Calculated properties

| formula | space group | case | method | result |
|---|---|---|---|---|
| TiSiC2 | P6_3mc, no. 186 | - | DFT (PBE) | volume 11.8 Å³/atom |
| HfTi2WO8 | Imm2, no. 44 | - | DFT (r2SCAN) | density of states within about 0.4 eV of the Fermi level 0.281 states/eV per atom; spin polarisation near the Fermi level 74.34 %; largest spin moment on one atom 1.110 μB |
| CaBe2As2 | P-3m1, no. 164 | - | PET-OMAD-S+D3(BJ) (machine-learned potential) | volume 16.6 Å³/atom |
| Bi2Sb2Se3Te3 | Cm | -1.5% biaxial strain in the (001) plane | PBE+D3(BJ) | volume 29.4 Å³/atom |
| Co2GeSi | P2_1, no. 4 | +3% biaxial strain in the (001) plane | DFT (PBEsol) | longest distance from Si to its first shell of neighbours 2.838 Å; strain normal to the (001) plane -2.324 % |
| Pb2Hg2SeTe3 | Cm, no. 8 | - | DFT (PBE) | calculated smallest direct gap 0.620 eV |
| Ta2W2CN | P2/m, no. 10 | +1.5% uniaxial strain along [100] | vdW-DF-C09 | density of states within about 0.2 eV of the Fermi level 0.453 states/eV per atom |
| La2YAl3O9 | Cmmm, no. 65 | +1% biaxial strain in the (001) plane | RPBE | calculated smallest direct gap 3.452 eV |